Computed values

According to optB88-vdW//rev-vdW-DF2, the surface reaction TaI(a) → Ta(a) + I(a) over Si-terminated TaSi2(10-12) precovered by Si at 15.7 per nm² (lateral cell area: 1.53 nm²) (remark: the same calculation in rev-vdW-DF2 missed its lab check on clean surfaces' barriers; the surface itself rearranges; the layer rearranges into a lower form than its reference; counts from the reactant's rearranged layer; the top may be too high, as its layer is in a higher form than the reactant's; the layer is metastable) has a barrier height from the adsorbed reactant to the transition state of 0.95 eV.